First-principles data

formula  system  functional  remark  core-level Mo 3d5/2 binding energy (from the Fermi level, calibrated to one measured line) [eV]  core-level Mo 3d5/2 binding-energy shift (relative to the substrate's own line) [eV]
Mo(110), with half a layer of O in threefold hollows (2×1)  surface Mo atom (bonded to O and 10 Mo, and to O of the adsorbate; 1.0 Å below the adsorbate-free surface's top heavy atom) beside intact adsorbed tricarbonyl(1,3-cyclohexadiene)ruthenium, coverage 0.89 per nm²  RPBE ΔSCF on r2SCAN+rVV10 geometries  its lab check passed, but had no case like this; a bond of the surface opens  228.23  0.33